TASK on r²SCAN geometries run on Fd-3m Si_(1−x)Cd_x with x = 0.781% (3.9×10²⁰ substitutional Cd atoms per cm³), periodic array of neutral dopants, at the undoped r2SCAN lattice, no spin-orbit coupling (remark: not checked against measurements; its carriers are neither clearly free nor bound; the valence band edge is ill-defined) finished: computed majority-spin in-gap impurity band centroid above the valence band edge = 0.09 eV, computed lower edge of the majority-spin in-gap impurity band relative to the VBM = 0.02 eV, computed top of the spin-up (majority) in-gap impurity band, referenced to the valence band top = 0.25 eV, occupancy of the majority-spin in-gap impurity band = 90 %, projection of the spin-up (majority) in-gap impurity band onto the Cd atom = 14 %, fraction of the majority-spin in-gap impurity band localized on the nearest neighbors of Cd = 22 %
TASK on r²SCAN geometries run on Ga-doped ZnSe (F-43m, 6.9×10²⁰ cm⁻³, 3.12% of Zn sites substituted), periodic array of neutral dopants, at the undoped r2SCAN lattice, no spin-orbit coupling (remark: not checked against measurements; its carriers are neither clearly free nor bound) finished: computed majority-spin in-gap impurity band centroid above the valence band edge = 2.45 eV, computed lower edge of the majority-spin in-gap impurity band relative to the VBM = 2.16 eV, computed top of the spin-up (majority) in-gap impurity band, referenced to the valence band top = 2.51 eV, occupancy of the majority-spin in-gap impurity band = 100 %, projection of the spin-up (majority) in-gap impurity band onto the Ga atom = 37 %, fraction of the majority-spin in-gap impurity band localized on the nearest neighbors of Ga = 46 %
HSE06 on r²SCAN geometries run on AlP (F-43m) with C on 3.12% of the Al sites (7.6×10²⁰ cm⁻³), periodic array of neutral dopants, at the undoped r2SCAN lattice, no spin-orbit coupling (remark: not checked against measurements) finished: computed majority-spin in-gap impurity band centroid above the valence band edge = 1.72 eV, computed lower edge of the majority-spin in-gap impurity band relative to the VBM = 1.42 eV, computed top of the spin-up (majority) in-gap impurity band, referenced to the valence band top = 1.80 eV, occupancy of the majority-spin in-gap impurity band = 100 %, projection of the spin-up (majority) in-gap impurity band onto the C atom = 23 %, fraction of the majority-spin in-gap impurity band localized on the nearest neighbors of C = 39 %
TASK on r²SCAN geometries run on SnO₂ (tetragonal, P42/mnm) with 4.17% Mn occupancy of the Sn site (1.1×10²¹ cm⁻³), periodic array of neutral dopants, at the undoped r2SCAN lattice, no spin-orbit coupling (remark: not checked against measurements) finished: computed majority-spin in-gap impurity band centroid above the valence band edge = 1.93 eV, computed lower edge of the majority-spin in-gap impurity band relative to the VBM = 1.88 eV, computed top of the spin-up (majority) in-gap impurity band, referenced to the valence band top = 1.98 eV, occupancy of the majority-spin in-gap impurity band = 0.0 %, projection of the spin-up (majority) in-gap impurity band onto the Mn atom = 54 %, fraction of the majority-spin in-gap impurity band localized on the nearest neighbors of Mn = 33 %
LAK on r²SCAN+rVV10 geometries run on 2H-MoTe2 (P63/mmc) with Br on 2.08% of the Te sites (5.4×10²⁰ cm⁻³), bulk layered crystal, periodic array of neutral dopants, at the undoped r2SCAN+rVV10 lattice, site symmetry m, no spin-orbit coupling (remark: not checked against measurements; another form is close in energy, and other methods may prefer it) finished: computed majority-spin in-gap impurity band centroid above the valence band edge = 0.52 eV, computed lower edge of the majority-spin in-gap impurity band relative to the VBM = 0.41 eV, computed top of the spin-up (majority) in-gap impurity band, referenced to the valence band top = 0.58 eV, occupancy of the majority-spin in-gap impurity band = 100 %, projection of the spin-up (majority) in-gap impurity band onto the Br atom = 3 %, fraction of the majority-spin in-gap impurity band localized on the nearest neighbors of Br = 55 %